{"formula": "the aqueous cleavage of the Si-O bond of SiF3-OSiH3 (a cluster model of SiO2) by H3PO4", "case": "3 further explicit waters, etchant at 1 mol/L, associative path", "xc": "DLPNO-CCSD(T)/CBS//B3LYP-D4 plus ωB97M-V/SMD solvation", "remark": "this method missed its lab check", "free-energy difference at 25 °C (first intermediate, an adduct, minus separated reactants) [kJ/mol]": 25.6}